DFT (r2SCAN) run on amorphous InGaZnO4 with a low mass density of 5.53 g cm⁻³, O atom (bonded to 1 In and 2 Ga; 3.42 Å from the defect) at an O vacancy holding one H (charge -1; as H on metal; the missing O was bonded to 1 Ga and 2 Zn; nearest metals Ga at 1.8 Å, Zn at 2.1 Å, Zn at 2.6 Å, In at 2.9 Å and Ga at 3.1 Å) (remark: such values missed their lab check; a learned potential made the glass; the structure isn't a minimum in HSE06; it may ionize in a larger cell; metals trap two of the electrons, and in HSE06 such forms are almost never as stable as charge +1; includes a lasting rearrangement of the glass) finished: ¹⁷O NMR quadrupolar coupling parameter C_Q = 4.18 MHz, η (EFG) = 0.28